DFT results

Q: What does DFT-LDA give for GeSSe (#156)?
A: The V/N is 20.1 A^3/atom.